rhombohedral Ga2In2BSb5 (R3m, no. 160) was studied in DFT-r2SCAN, where its DOS near EF (about ±0.2 eV) equals 0.060 states/eV per atom.

monoclinic Ta2Ru2C3 (C2/m, no. 12) (with the lattice vectors of Cr2Ta2C3) was studied in DFT-r2SCAN, where its DOS near EF (about ±0.2 eV) equals 0.448 states/eV per atom, its GH equals 144.6 GPa, its Young's modulus (Voigt–Reuss–Hill average) equals 384.5 GPa, its polycrystalline Poisson's ratio ν (Hill average) equals 0.330, its vL (polycrystal) equals 6.575 km s⁻¹ and its shear sound speed (polycrystalline) equals 3.314 km s⁻¹.

cubic MoWNbTa (F-43m, no. 216) (ε = +2.25% along [001], all other strain components zero) was studied in DFT-PBEsol, where its DOS near EF (about ±0.2 eV) equals 0.641 states/eV per atom, its ⟨vF⟩ equals 7.404 10⁵ m/s, its energy difference ΔE with respect to the unstrained lattice equals 8.729 meV atom⁻¹ and its uniaxial stress (tension positive) equals 7.985 GPa.

tetragonal Fe2SrBaO6 (P4/mmm, no. 123) (shear strain of +4.5% between the [001] and [100] directions) was studied in OFR2, where its DOS near EF (about ±0.2 eV) equals 0.217 states/eV per atom and its largest local magnetic moment (spin contribution) equals 2.995 μ_B.

orthorhombic Be2Mg2S3Te (Pmmm, no. 47) was studied in DFT-r2SCAN, where its DOS near EF (about ±0.2 eV) equals 0.086 states/eV per atom.

Within DFT-PBEsol, orthorhombic Mn2PdCo3 (Amm2, no. 38) (remark: doubtful) is found to have a DOS near EF (about ±0.2 eV) of 1.247 states/eV per atom, a spin polarization near the Fermi level of -17.06 % and a largest local magnetic moment (spin contribution) of 1.757 μ_B.

L12-ordered Pt3Co ((110) plane strained biaxially by +2%) was studied in PBEsol+SOC, where its DOS near EF (about ±0.2 eV) equals 1.438 states/eV per atom, its largest local magnetic moment (spin contribution) equals 1.896 μ_B and its maximum absolute site-resolved orbital moment m_orb equals 0.064 μ_B. As measured, unstrained Pt3Co (L1_2 ordered, Pm-3m) has an ordered moment of 1.64 μB (for Co, bulk, chemically ordered, polarized neutron scattering).

Ni2Te (Cmcm) (on the lattice of Ni2Se) was studied in r²SCAN+rVV10, where its DOS near EF (about ±0.2 eV) equals 0.938 states/eV per atom.

Within DFT-r2SCAN, monoclinic Pb7SnIr2 (Cm, no. 8) is found to have a DOS near EF (about ±0.2 eV) of 0.394 states/eV per atom.

L12 niobium trialuminide was studied in PBEsol+SOC, where its DOS near EF (about ±0.2 eV) equals 0.549 states/eV per atom.

tetragonal GaNi2Ti (P4/mmm, no. 123) was studied in DFT-PBEsol, where its DOS near EF (about ±0.2 eV) equals 0.801 states/eV per atom, its ⟨vF⟩ equals 2.649 10⁵ m/s, its GH equals 54.39 GPa, its Young's modulus (Voigt–Reuss–Hill average) equals 147.5 GPa, its elastic constant C11 equals 206.5 GPa and its elastic constant C12 equals 161.1 GPa.

BaLaMn2S5 (P4/mmm) was studied in WC, where its DOS near EF (about ±0.2 eV) equals 0.368 states/eV per atom, its spin polarization near the Fermi level equals -6.75 %, its largest local magnetic moment (spin contribution) equals 3.590 μ_B, its magnetocrystalline anisotropy per atom (positive favours an easy axis over an easy plane) equals 0.013 meV atom⁻¹, its magnetocrystalline anisotropy energy per unit volume (positive values favor an easy axis) equals 0.094 MJ/m³ and its orbital moment of the most magnetic element equals 0.008 μ_B.

Within DFT-r2SCAN, cubic NiV3 (Pm-3n, no. 223) (ε_[111] = -2%, uniaxial) is found to have a DOS near EF (about ±0.2 eV) of 1.360 states/eV per atom, an energy difference ΔE with respect to the unstrained lattice of 3.569 meV atom⁻¹ and a uniaxial stress (tension positive) of -4.536 GPa.

ZrS (P4/nmm) (-1% uniaxial strain along [100]) was studied in DFT (LDA), where its DOS near EF (about ±0.2 eV) equals 0.710 states/eV per atom and its ⟨vF⟩ equals 4.475 10⁵ m/s.

hexagonal CdPd2 (P6_3/mmc, no. 194) was studied in AM05, where its DOS near EF (about ±0.2 eV) equals 0.346 states/eV per atom.

Within DFT-r2SCAN, cubic ZnAg4Hf (F-43m, no. 216) (with the lattice vectors of HfLi4Zn) is found to have a DOS near EF (about ±0.2 eV) of 0.249 states/eV per atom.

hexagonal PbPd2 (P6_3/mmc, no. 194) was studied in MS-B86bl (remark: doubtful: the average over energy may be far from the value at the Fermi level itself, and can even change the other way), where its DOS near EF (about ±0.2 eV) equals 0.489 states/eV per atom.

Within DFT-r2SCAN, tetragonal AlSb2GaN4 (I-4, no. 82) is found to have a DOS near EF (about ±0.2 eV) of 0.266 states/eV per atom.

Within DFT-PBEsol, NbW7 (P4/mmm) is found to have a DOS near EF (about ±0.2 eV) of 0.371 states/eV per atom.

γ-CuTi was studied in DFT-PBEsol, where its DOS near EF (about ±0.2 eV) equals 0.604 states/eV per atom and its ⟨vF⟩ equals 3.913 10⁵ m/s.

tetragonal Ru2ScKO6 (P4/mmm, no. 123) was studied in AM05, where its DOS near EF (about ±0.2 eV) equals 0.590 states/eV per atom.

Within DFT-HSE06, orthorhombic Ge3Se2S (Amm2, no. 38) ((001) plane strained biaxially by -0.8%) is found to have a DOS near EF (about ±0.2 eV) of 0.047 states/eV per atom.

Within HISS, tetragonal Cu8V (I4/mmm, no. 139) (remark: not the ground state) is found to have a DOS near EF (about ±0.2 eV) of 0.248 states/eV per atom, a spin polarization near the Fermi level of -3.07 % and a largest local magnetic moment (spin contribution) of 2.433 μ_B.

Within DFT-PBEsol, cubic InCoMn2 (F-43m, no. 216) ((001) biaxial strain, ε∥ = +2.4%, ε⊥ = 0) (remark: doubtful) is found to have a DOS near EF (about ±0.2 eV) of 0.721 states/eV per atom, a ⟨vF⟩ of 1.837 10⁵ m/s, a spin polarization near the Fermi level of -2.80 %, a largest local magnetic moment (spin contribution) of 3.235 μ_B, an energy difference ΔE with respect to the unstrained lattice of 12.37 meV atom⁻¹ and an average in-plane stress (tensile positive) of 5.579 GPa.